DFT results

Q: What does RPBE//rev-vdW-DF2 give for the reaction SiHCl3* → SiHCl2* + Cl* on Si-terminated Mo3Si(110) precovered with 8.9 Si per nm² (1.35 nm² cell) (remark: the reactant is unbound in this method, so this means little)?
A: The forward activation barrier from the adsorbed reactant is 0.88 eV.

Q: What does r2SCAN+rVV10 with PBEsol's Born charges and ε∞ give for a BaTiO3-based perovskite alloy with 2 Na on the Ba sublattice and 2 Nb on the Ti sublattice per 8 formula units (one quasirandom supercell, unstressed, monoclinic Cm, pseudocubic a ≤ b ≤ c, single domain at T = 0 K under constant strain) (remark: this method missed its lab check; seems to include a switch that may be irreversible; the cell is polar, so this may be a frozen ferroelectric's response; its force constants are noisier than usual)?
A: The field-induced polarization at 1 MV/cm along b in the softer sense is 29.60 μC/cm2 and the b-axis energy storage density (ESD) at 1 MV/cm in the softer sense is 4.20 J/cm³.

Q: What does r2SCAN give for NbSi2 (space group P6222) (C40 structure, in tension along [0001], other stresses relaxed) (remark: past the first instability in r2SCAN)?
A: The true tensile stress σ at ε = 17.5% is 36.4 GPa, the true tensile stress σ at ε = 20% is 36.8 GPa and the true tensile stress σ at ε = 22.5% is 36.0 GPa.

Q: What does r2SCAN+rVV10 give for a C atom (in C4H10In; bonded to 2 H, C and In; one of 2 alike) of the adsorbed product of the step O-H* + InEt3 → O-InEt2* + C2H6 on hydroxylated wurtzite ZnO(0001) (5.6 bridging OH/nm²) (coverage = 0.92/nm2) (remark: the slab has an unscreened polarization field; the product may have lower forms)?
A: The d_C-H is 1.09 Å, the bond length d(C-C) is 1.53 Å, the d_C-In is 2.18 Å and the height h above the top non-H atom of the adsorbate-free slab is 2.7 Å.

Q: What does PBEsol on r2SCAN geometries give for an extra rhodium atom in amorphous SiOₓ where x = 1.5 (charge state 0, averaged over cells) (remark: not checked against measurements; the glass is a bond-switching model)?
A: The barrier for 10 Å migration out of its deepest site is 2.36 eV.

Task: estimate the r2SCAN on r2SCAN+rVV10 geometries result for a vacuum-separated Hf0.5Zr0.5O2 (011) slab containing 8 cation layers and constructed from the monoclinic structure (space group P21/c) (alternating Hf/Zr layers, 3 substitution(s) of 2 F for one O per 38 Å² cell on each side) (remark: not checked against measurements).
Answer: size of the vacuum-level shift from one face to the other 0.01 eV

Q: What does optB86b-vdW on r2SCAN geometries give for vacancy-mediated indium diffusion in ScAl (space group Pm-3m, #221) (starting from an In_Sc–V_Sc pair, whose minimum-energy arrangement puts In on the Al sublattice) (remark: not checked against measurements; the whole cell distorts, so it may depend on the cell's size; an upper bound; activation energies built on it missed their lab check)?
A: The Em (3D) is 1.56 eV and the highest transition-state energy among the impurity hops, referenced to the ground-state impurity–vacancy complex is 1.23 eV.

Q: What does B2GP-PLYP-D3(BJ)//ωB97X-D3(BJ) give for the gas-phase dissociative ionization e⁻ + Cr(CO)5(N2) → Cr(CO)4(N2)⁺ + CO + 2 e⁻ (remark: this method's mean absolute error is over its lab check's limit; the double hybrid and the other functionals disagree; a ground state's spin is unsure; spin-contaminated)?
A: The 0 K thermochemical threshold energy is 10.70 eV.